Calculations on an O atom (bonded to 4 In at 2.10 to 2.36 Å) in a-InGaZnO4 (low density, 5.24 g/cc) (defect-free, quenched sample 2) with r2SCAN (remark: such values missed their lab check; a learned potential made the glass) yield a NQCC C_Q for ¹⁷O of 3.12 MHz and an electric field gradient asymmetry parameter of 0.07.